Task: estimate the RPBE result for a NiAs-type SnCu(10-10) slab.
Answer: adsorption energy of H by RPBE 0.24 eV, adsorption energy of OH by RPBE 0.07 eV and adsorption energy of H less that of OH by RPBE 0.18 eV

Task: estimate the r²SCAN result for Nb5Ba2O9 (space group P4/mmm).
Answer: energy of formation -2.83 eV per atom

Q: What does r²SCAN give for Sc5Se7 (space group C2/m)?
A: The energy of formation is -1.90 eV per atom.

Task: estimate the r²SCAN result for the (14-50) surface of La3IrCd3 (space group R-3).
Answer: surface energy 0.81 J/m²

Task: estimate the r²SCAN result for a Sn5Pt3Ca2(102) slab (space group Pnma).
Answer: surface energy 0.81 J/m²

Q: What does r2SCAN, against HSE06's band edges give for Cr on Ga's site in Ga3AlP4 (space group P-43m)?
A: The defect's donor level, below the conduction-band bottom is 1.59 eV, the defect's acceptor level, above the valence-band top is 1.21 eV and the defect's deepest level, from the nearer band edge is 1.08 eV.

Q: What does HSE give for Sc3RhO6 (space group Ia-3)?
A: The calculated least direct gap is 3.13 eV.

Task: estimate the r²SCAN result for HgGdNaF6 (space group P3) (remark: the magnetic order is undecided).
Answer: net moment 0.78 μB per atom